Computed values

orthorhombic ordered Sn$_{0.25}$Si$_{0.25}$Ge$_{0.5}$ (Pmc2$_{1}$) | vdW-DF2 (remark: doubtful: it includes the strain energy of another functional's geometry) | E$_{f}$: 0.2 eV atom⁻¹
hexagonal ZrTaSi (P$\bar{6}$2m) | mBEEF (remark: doubtful: it includes the strain energy of another functional's geometry) | E$_{f}$: -0.6 eV atom⁻¹